First-principles data

r2SCAN meta-GGA run on NiSc2SiO6 in R-3 (remark: doubtful) finished: hole mass (harmonic mean over directions) = 4.191 m_e
MS-B86bl run on Zn3Se2Te in P3m1 finished: hole mass (harmonic mean over directions) = 0.240 m_e
DFT (PBEsol) run on K2CdSnCl6 in R-3 finished: hole mass (harmonic mean over directions) = 0.853 m_e, shear modulus (Hill average) = 8.09 GPa, Young's modulus (Hill average) = 22.11 GPa, elastic constant C11 = 46.07 GPa, elastic constant C12 = 28.02 GPa, elastic constant C13 = 20.65 GPa
vdW-DF run on SrZnO2 in R-3m finished: hole mass (harmonic mean over directions) = 1.447 m_e, elastic constant C11 = 73.45 GPa, elastic constant C12 = 30.76 GPa, elastic constant C13 = 45.70 GPa, elastic constant C33 = 185.8 GPa
HLE16 run on In3Al2P4N in Imm2 finished: hole mass (harmonic mean over directions) = 0.337 m_e
r2SCAN meta-GGA run on Cs3KAuCl3 in P4/mmm finished: hole mass (harmonic mean over directions) = 0.707 m_e, highest zone-centre vibration of the computed cell = 116.6 cm⁻¹, energy of mixing from K4AuCl3 and Cs4AuCl3 in the Pm-3m structure = 23.36 meV/atom
WC run on ZrAuGa in F-43m finished: hole mass (harmonic mean over directions) = 0.258 m_e
TPSS run on CaSiAs2 in I-42d finished: hole mass (harmonic mean over directions) = 0.268 m_e
DFT-LDA run on BaSrH3I in C2/m finished: hole mass (harmonic mean over directions) = 0.271 m_e
r²SCAN+D3(BJ) run on Na2SiTeO6 in R3 (remark: doubtful) finished: hole mass (harmonic mean over directions) = 5.514 m_e
DFT (PBEsol) run on CsRbNa2BrCl3 in Cm (remark: doubtful) finished: hole mass (harmonic mean over directions) = 1.458 m_e
DFT-LDA run on ordered GaP0.8As0.2 in Imm2 finished: hole mass (harmonic mean over directions) = 0.205 m_e
r²SCAN+D4 run on KAg2PO4 in I-42m finished: hole mass (harmonic mean over directions) = 1.116 m_e
r2SCAN meta-GGA run on Na2TiCl6 in P-3m1 finished: hole mass (harmonic mean over directions) = 1.694 m_e
r²SCAN+D3(BJ)-ATM run on Na2Be2AsP in Imma finished: hole mass (harmonic mean over directions) = 0.348 m_e, highest zone-centre vibration of the computed cell = 583.7 cm⁻¹, energy of mixing from NaBeP and NaBeAs in the P4/nmm structure = 1.106 meV/atom
DFT-LDA run on AgSeO3 in P21/m (remark: doubtful) finished: hole mass (harmonic mean over directions) = 3.200 m_e
HSE06 hybrid DFT run on K2CdCl2Br2 in I4/mmm (remark: doubtful) finished: hole mass (harmonic mean over directions) = 1.667 m_e
r2SCAN meta-GGA run on Li4CuNBrCl in Imm2 (remark: doubtful) finished: hole mass (harmonic mean over directions) = 1.119 m_e
DFT (PBEsol) run on NaCdP in P6_3/mmc finished: hole mass (harmonic mean over directions) = 0.073 m_e, shear modulus (Hill average) = 19.92 GPa, Young's modulus (Hill average) = 50.45 GPa, elastic constant C11 = 116.2 GPa, elastic constant C12 = 61.69 GPa
TASK run on KZnHgGaSe4 in I-4 (remark: doubtful) finished: hole mass (harmonic mean over directions) = 0.835 m_e
DFT (PBEsol) run on CsBa2TaO5 in Immm finished: hole mass (harmonic mean over directions) = 2.162 m_e, shear modulus (Hill average) = 39.93 GPa, Young's modulus (Hill average) = 104.3 GPa, Poisson's ratio (Hill average) = 0.306, longitudinal speed of sound in a polycrystal = 4.536 km/s
DFT (PBEsol) run on Cs2Cd2SPo2 in C2/m finished: hole mass (harmonic mean over directions) = 0.339 m_e, shear modulus (Hill average) = 8.15 GPa, Young's modulus (Hill average) = 20.92 GPa, Poisson's ratio (Hill average) = 0.283, longitudinal speed of sound in a polycrystal = 2.144 km/s
MS0 run on Na2MgZrS4 in P2/m finished: hole mass (harmonic mean over directions) = 0.672 m_e
DFT-LDA run on LiNaAg2I4 in I-42m finished: hole mass (harmonic mean over directions) = 0.669 m_e